Calculated properties

Formula	Case	Method	Remark	Result
gas-phase reaction W(CO)5(PH3) → W(CO)4(PH3) + CO	-	a collision-limit estimate on PBE0-D3(BJ)	not checked against measurements	log10 of an upper bound on the high-pressure rate constant in s⁻¹ (200 °C) -4.0; log10 of an upper bound on the high-pressure rate constant in s⁻¹ (300 °C) -0.1; log10 of an upper bound on the high-pressure rate constant in s⁻¹ (400 °C) 2.7
gas-phase reaction [ZnMe(OMe)]2 → 2 ZnMe(OMe)	-	a collision-limit estimate on ωB97M(2)//PBE0-D3(BJ)	not checked against measurements	log10 of an upper bound on the high-pressure rate constant in s⁻¹ (200 °C) 1.2; log10 of an upper bound on the high-pressure rate constant in s⁻¹ (300 °C) 4.2; log10 of an upper bound on the high-pressure rate constant in s⁻¹ (400 °C) 6.4
gas-phase reaction Mo(CO)5(NCMe) → Mo(CO)4(NCMe) + CO	NCMe: acetonitrile	a collision-limit estimate on ωB97M-V//PBE0-D3(BJ)	not checked against measurements	log10 of an upper bound on the high-pressure rate constant in s⁻¹ (200 °C) 2.5; log10 of an upper bound on the high-pressure rate constant in s⁻¹ (300 °C) 5.3; log10 of an upper bound on the high-pressure rate constant in s⁻¹ (400 °C) 7.2
gas-phase reaction ZrCpCl3 → ZrCl3 + Cp	-	a collision-limit estimate on r2SCAN-D4//PBE0-D3(BJ)	not checked against measurements	log10 of an upper bound on the high-pressure rate constant in s⁻¹ (200 °C) -23.9; log10 of an upper bound on the high-pressure rate constant in s⁻¹ (300 °C) -16.4; log10 of an upper bound on the high-pressure rate constant in s⁻¹ (400 °C) -11.1
gas-phase reaction Ta(GeH3)Cl4 → TaCl4 + GeH3	-	a collision-limit estimate on PBE0-D3(BJ)	not checked against measurements	log10 of an upper bound on the high-pressure rate constant in s⁻¹ (200 °C) -1.1; log10 of an upper bound on the high-pressure rate constant in s⁻¹ (300 °C) 2.2
the gas-phase reaction WOF4(NH3) → WOF4 + NH3	-	a collision-limit estimate on CCSD(T)//PBE0-D3(BJ)	not checked against measurements	log10 of an upper bound on the high-pressure rate constant in s⁻¹ (200 °C) 5.1; log10 of an upper bound on the high-pressure rate constant in s⁻¹ (300 °C) 7.2; log10 of an upper bound on the high-pressure rate constant in s⁻¹ (400 °C) 8.6
the gas-phase reaction InMe2(OtBu) → InMe(OtBu) + Me	-	a collision-limit estimate on PBE0-D3(BJ)	not checked against measurements	log10 of an upper bound on the high-pressure rate constant in s⁻¹ (400 °C) -0.8
gas-phase reaction TiCl3(OSiMe3) → TiCl3 + OSiMe3	-	a collision-limit estimate on CCSD(T)//PBE0-D3(BJ)	not checked against measurements	log10 of an upper bound on the high-pressure rate constant in s⁻¹ (200 °C) -34.2; log10 of an upper bound on the high-pressure rate constant in s⁻¹ (300 °C) -24.8; log10 of an upper bound on the high-pressure rate constant in s⁻¹ (400 °C) -18.2
the gas-phase reaction AuMe3(PF3) → AuMe3 + PF3	-	a collision-limit estimate on ωB97M(2)//PBE0-D3(BJ)	not checked against measurements	log10 of an upper bound on the high-pressure rate constant in s⁻¹ (200 °C) 6.3; log10 of an upper bound on the high-pressure rate constant in s⁻¹ (300 °C) 8.5; log10 of an upper bound on the high-pressure rate constant in s⁻¹ (400 °C) 10.0
the gas-phase reaction Os(CO)5 → Os(CO)4 + CO	-	a collision-limit estimate on PBE0-D3(BJ)	not checked against measurements	log10 of an upper bound on the high-pressure rate constant in s⁻¹ (200 °C) -1.4; log10 of an upper bound on the high-pressure rate constant in s⁻¹ (300 °C) 2.0; log10 of an upper bound on the high-pressure rate constant in s⁻¹ (400 °C) 4.4
gas-phase reaction TiCpI3 → TiCpI2 + I	-	a collision-limit estimate on ωB97M(2)//PBE0-D3(BJ)	not checked against measurements	log10 of an upper bound on the high-pressure rate constant in s⁻¹ (200 °C) -9.1; log10 of an upper bound on the high-pressure rate constant in s⁻¹ (300 °C) -4.5; log10 of an upper bound on the high-pressure rate constant in s⁻¹ (400 °C) -1.3
gas-phase reaction TiF(OMe)3 → Ti(OMe)3 + F	-	a collision-limit estimate on CCSD(T)//PBE0-D3(BJ)	not checked against measurements	log10 of an upper bound on the high-pressure rate constant in s⁻¹ (200 °C) -44.2; log10 of an upper bound on the high-pressure rate constant in s⁻¹ (300 °C) -33.3; log10 of an upper bound on the high-pressure rate constant in s⁻¹ (400 °C) -25.7
gas-phase reaction InH3(py) → InH3 + pyridine	py: pyridine	a collision-limit estimate on ωB97M(2)//PBE0-D3(BJ)	not checked against measurements	log10 of an upper bound on the high-pressure rate constant in s⁻¹ (200 °C) 7.4; log10 of an upper bound on the high-pressure rate constant in s⁻¹ (300 °C) 9.1; log10 of an upper bound on the high-pressure rate constant in s⁻¹ (400 °C) 10.2
gas-phase reaction GaMe2(SiMe3) → GaMe2 + SiMe3	-	a collision-limit estimate on r2SCAN-D4//PBE0-D3(BJ)	not checked against measurements	log10 of an upper bound on the high-pressure rate constant in s⁻¹ (400 °C) -2.3
gas-phase reaction Cu(allyl) → Cu + allyl	-	a collision-limit estimate on CCSD(T)//PBE0-D3(BJ)	not checked against measurements; the program warned about an electronic state	log10 of an upper bound on the high-pressure rate constant in s⁻¹ (200 °C) -5.3; log10 of an upper bound on the high-pressure rate constant in s⁻¹ (300 °C) -1.6; log10 of an upper bound on the high-pressure rate constant in s⁻¹ (400 °C) 0.9
gas-phase reaction Ti(NHMe)(OMe)3 → Ti(OMe)3 + NHMe	-	a collision-limit estimate on ωB97M(2)//PBE0-D3(BJ)	not checked against measurements	log10 of an upper bound on the high-pressure rate constant in s⁻¹ (200 °C) -15.3; log10 of an upper bound on the high-pressure rate constant in s⁻¹ (300 °C) -9.2; log10 of an upper bound on the high-pressure rate constant in s⁻¹ (400 °C) -5.0